At the PBE0-D3(BJ)//ωB97X-D3(BJ) level, the vapor-phase elimination of atomic Cl from ZnCl2(C2H4) to give ZnCl(C2H4) (remark: not checked against measurements) shows a 0 K bond dissociation energy of 4.07 eV.
According to r²SCAN-D4//ωB97X-D3(BJ), the gas-phase dissociation YEtCl2 → YEtCl + Cl (remark: not checked against measurements) has a 0 K bond dissociation energy of 5.53 eV.
At the CCSD(T)//ωB97X-D3(BJ) level, the gas-phase dissociation TeMe(NHMe) → TeMe + NHMe (remark: not checked against measurements) shows a 0 K bond dissociation energy of 1.97 eV.
According to r²SCAN-D4//ωB97X-D3(BJ), the gas-phase dissociation Ru(CO)4(NMe3) → Ru(CO)3(NMe3) + CO (remark: not checked against measurements) has a 0 K bond dissociation energy of 1.34 eV.